Simulation summary

Experiment gives B2Zr (P6/mmm) a resistivity of 9.2 μΩ cm (298 K).
Task: estimate the phonons alone in r²SCAN, at 300 K result for AlB2-type B$_2$Zr (P6/mmm, No. 191).
Answer: conduction-electron mean free path at 300 K calculated with r2SCAN plus any correction for spin-orbit interaction 47.2 nm and intrinsic (phonon-limited) resistivity ρ at 300 K 5.16 micro-ohm cm

Task: estimate the r²SCAN+U+rVV10 result for BaCCuF$_2$O$_3$ (Pbcm, No. 57) (remark: the magnetic order is undecided).
Answer: site magnetic moment (max.) 0.75 μB, magnetization 0.12 T and energy by which FM order is favored over the best competing order 0.0 meV per magnetic atom

Task: estimate the r²SCAN with the coupling to phonons result for MnP-type GePd.
Answer: γ (r2SCAN, with SOC correction if any) 1.59 mJ/(mol K²)

Q: What does DFT (r2SCAN) give for rhombohedral F$_3$Fe (R$\bar{3}$c, No. 167) (temperature: 300, grain: 20)?
A: The relative weight of four-phonon processes in the scattering of heat-conducting phonons at 300 K (r2SCAN Boltzmann transport) is 12.3 % and the mean free path above which phonons carry half of the heat at 300 K (Boltzmann transport, r²SCAN) is 9.1 nm.

Task: estimate the hybrid DFT (HSE06) result for Ag$_2$BeSnTe$_4$ (I$\bar{4}$, No. 82).
Answer: calculated smallest valence-to-conduction band separation at the same k-point 1.23 eV, calculated band gap with SOC 0.96 eV, ρ 5.85 g/cm3 and E$_{compound}$ − E$_{competing}$ phases -4 meV atom⁻¹

Q: What does r²SCAN+U give for Ni4TiGeO8 (R3m)?
A: The heat of formation is -1.77 eV/atom.

Task: estimate the hybrid DFT (HSE06) result for NaTlNiF6 (P-31c) (remark: the magnetic order is undecided).
Answer: net spin moment 0.22 μ_B/atom

Q: What does r²SCAN+rVV10 with the gap of HSE06, with independent particles give for Cd$_2$CuInSe$_4$ (I$\bar{4}$2m, No. 121)?
A: The extinction coefficient κ of the film at a wavelength of 365 nm is 0.71 and the optical constant n of the film at a wavelength of 365 nm is 2.40.